Calculated properties

Crystal; System; Method; Remark; Initial-state indium 1s core-electron binding energy minus its mean value in the film without defects [eV]; Initial-state chemical shift of the In 1s XPS binding energy from the same atom's defect-free value [eV]
amorphous InGaZnO4; "In atom (bonded to 6 O; 3.55 Å from the defect) at an O vacancy holding one H (charge +1; as H on metal; the missing O was bonded to 2 In, 1 Ga and 1 Zn; nearest metals In at 2.0 Å, Zn at 2.1 Å, Ga at 2.2 Å, In at 2.8 Å and Zn at 3.2 Å)"; r²SCAN; "not checked against measurements; a learned potential made the glass; without the cell's charged background, about 0.2 eV higher per unit of positive charge; with the core hole its sign may differ"; 0.08; 0.10